Calculated properties

When a surface Hf atom (bonded to 6 O, and to N of the adsorbate; 3.2 Å below the adsorbate-free surface's top heavy atom) beside intact adsorbed NEt3 on a-HfO₂ with OH coverage of 6.7 nm⁻² (adsorbed at an areal density of 0.84/nm²) is calculated with HSE06 ΔSCF on r²SCAN+rVV10 geometries (remark: its lab check passed, but had no case like this; one small patch, and a learned potential made the glass; its calibration, in a metal, may not carry over; less sure for a transition metal in a compound), the core-level Hf 4f7/2 binding energy (from the vacuum level of the adsorbate-free surface, calibrated to one measured line) is 20.79 eV.